Computed values

Calculations on BaSr3Ge2As4 [P21] with HSE06 (remark: doubtful: it includes the strain energy of another functional's geometry) yield an energy of mixing from Ba2GeAs2 and Sr2GeAs2 in the P21/c structure of 5.025 meV/atom.